Calculated properties

Compound & Space group & Functional & Remark & Result \\
\hline
Mg5Al2 & Ibam & r2SCAN & - & C11 84.3 GPa; C12 31.5 GPa; C13 35.1 GPa; C22 77.7 GPa; C23 30.4 GPa; C33 77.2 GPa \\
LuRuO$_4$ & P2$_1$/c & r2SCAN & elastically unstable & C46 4.3 GPa \\
CaScPd2 & P4/mmm & r2SCAN & - & C11 121 GPa; C12 64.2 GPa; C13 54.4 GPa; C33 126 GPa; C44 29.2 GPa; C66 34.3 GPa \\
ScSi & Pnma & r2SCAN & - & C11 180 GPa; C12 71.7 GPa; C13 55.0 GPa; C22 222 GPa; C23 42.0 GPa; C33 225 GPa \\
orthorhombic Sr2Ge & Pnma & r2SCAN & - & C11 46.0 GPa; C12 16.2 GPa; C13 17.9 GPa; C22 57.0 GPa; C23 22.8 GPa; C33 55.5 GPa \\
La3InTe6 & Cmc21 & r2SCAN+rVV10 & - & C44 14.2 GPa; C55 16.3 GPa; C66 16.2 GPa \\
Ca$_2$CoTiO$_6$ & P2$_1$/c & r2SCAN+U & - & C11 312 GPa; C12 134 GPa; C13 137 GPa; C22 307 GPa; C23 119 GPa; C33 324 GPa \\
VW$_3$B$_4$ & Pmm2 & r2SCAN & - & C44 246 GPa; C55 221 GPa; C66 278 GPa \\
MgZrZn$_3$ & Cmcm & r2SCAN & - & C11 109 GPa; C12 76.0 GPa; C13 49.8 GPa; C22 149 GPa; C23 39.6 GPa; C33 195 GPa \\
Li6Ho(BO3)3 & P21/c & r2SCAN & - & C11 160 GPa; C12 60.6 GPa; C13 49.1 GPa; C22 151 GPa; C23 56.8 GPa; C33 135 GPa \\
ZrPd$_5$Al$_4$ & P4/mmm & r2SCAN & - & C11 193 GPa; C12 149 GPa; C13 145 GPa; C33 224 GPa; C44 88.4 GPa; C66 79.3 GPa \\
LiHC$_2$O$_2$ & P-1 & r2SCAN & - & C45 -2.9 GPa; C46 7.0 GPa; C56 1.6 GPa \\
CoSn$_2$ & C2/m & r2SCAN & - & C46 -7.0 GPa \\
RbAg$_3$S$_2$ & C2/m & r2SCAN & - & C44 15.6 GPa; C55 11.7 GPa; C66 10.0 GPa; C15 -1.7 GPa; C25 3.9 GPa; C35 2.9 GPa \\
Ti$_3$SnO$_8$ & P2 & r2SCAN & - & C44 88.8 GPa; C55 124 GPa; C66 83.0 GPa; C15 -3.0 GPa; C25 -9.7 GPa; C35 0.7 GPa \\
Y6Mg5Au & Cmmm & r2SCAN & - & C11 102 GPa; C12 9.0 GPa; C13 36.8 GPa; C22 98.6 GPa; C23 40.0 GPa; C33 67.6 GPa \\
Ba$_4$CaMg & P4/mmm & r2SCAN & - & C11 19.8 GPa; C12 4.3 GPa; C13 9.1 GPa; C33 13.7 GPa; C44 10.8 GPa; C66 6.3 GPa \\
Sc$_2$Ni$_2$Zn$_3$ & C2/m & r2SCAN & - & C44 80.9 GPa; C55 54.5 GPa; C66 32.6 GPa; C15 -5.5 GPa; C25 3.9 GPa; C35 16.9 GPa \\
Ba$_2$PtIn$_2$ & C2/m & r2SCAN & - & C11 37.6 GPa; C12 26.8 GPa; C13 19.6 GPa; C22 44.0 GPa; C23 30.2 GPa; C33 68.4 GPa \\
NiHg & Pm-3m & r2SCAN & - & C11 147 GPa; C12 139 GPa; C44 69.7 GPa \\
IrB & P63/mmc & r2SCAN & - & C11 552 GPa; C12 249 GPa; C13 278 GPa; C33 364 GPa; C44 177 GPa \\
ordered Sr$_{0.5}$Ca$_{0.5}$NiP & P-3m1 & r2SCAN & - & C11 181 GPa; C12 79.9 GPa; C13 44.1 GPa; C33 130 GPa; C44 42.2 GPa; C14 1.9 GPa \\
La$_2$Ag$_4$Zn$_3$Al & P-4m2 & r2SCAN & - & C11 101 GPa; C12 55.3 GPa; C13 74.5 GPa; C33 84.7 GPa; C44 23.7 GPa; C66 5.7 GPa \\
BaCaZnF$_6$ & Imma & r2SCAN & - & C44 31.2 GPa; C55 9.0 GPa; C66 41.4 GPa \\